Calculated properties

U2Mo2C3 (C2/m, No. 12) (wavelength: 633, thickness: 10) was studied in r2SCAN, where its mean absorption of a small sphere in water from 400 to 700 nm equals 13.2 μm² per μm³, its mean absorption of a small sphere in water from 700 to 1350 nm equals 4.5 μm² per μm³ and its mean ε2 of the transitions between bands from 800 to 2500 nm equals 37.2.
Cs2Co3NbS4 (C222, No. 21) (wavelength: 633, thickness: 10) was studied in r2SCAN, where its mean absorption of a small sphere in water from 400 to 700 nm equals 11.9 μm² per μm³, its mean absorption of a small sphere in water from 700 to 1350 nm equals 4.3 μm² per μm³ and its mean ε2 of the transitions between bands from 800 to 2500 nm equals 5.9.
BiSb2Te3 (P-3m1, No. 164) was studied in r2SCAN+rVV10, where its mean absorption of a small sphere in water from 400 to 700 nm equals 6.6 μm² per μm³.
TiMoRe2 (Fm-3m, No. 225) (wavelength: 633, thickness: 10) was studied in PBEsol, where its mean absorption of a small sphere in water from 400 to 700 nm equals 8.7 μm² per μm³, its mean absorption of a small sphere in water from 700 to 1350 nm equals 2.8 μm² per μm³ and its mean ε2 of the transitions between bands from 800 to 2500 nm equals 69.0.
Within r2SCAN, Ni2RhIr2 (C2/m, No. 12) (wavelength: 633, thickness: 10) is found to have a mean absorption of a small sphere in water from 400 to 700 nm of 7.6 μm² per μm³, a mean absorption of a small sphere in water from 700 to 1350 nm of 1.7 μm² per μm³ and a mean ε2 of the transitions between bands from 800 to 2500 nm of 114.7.
RhPdAl2 (Fm-3m) (wavelength: 633, thickness: 10) was studied in PBEsol, where its mean absorption of a small sphere in water from 400 to 700 nm equals 26.2 μm² per μm³, its mean absorption of a small sphere in water from 700 to 1350 nm equals 7.7 μm² per μm³ and its mean ε2 of the transitions between bands from 800 to 2500 nm equals 9.7.
Within r2SCAN, Pu2C3-type yttrium sesquicarbide is found to have a mean absorption of a small sphere in water from 400 to 700 nm of 36.5 μm² per μm³.
Within r2SCAN, CdBi2O (Pmna, No. 53) (wavelength: 633, thickness: 10) is found to have a mean absorption of a small sphere in water from 400 to 700 nm of 12.9 μm² per μm³, a mean absorption of a small sphere in water from 700 to 1350 nm of 2.2 μm² per μm³ and a mean ε2 of the transitions between bands from 800 to 2500 nm of 68.2.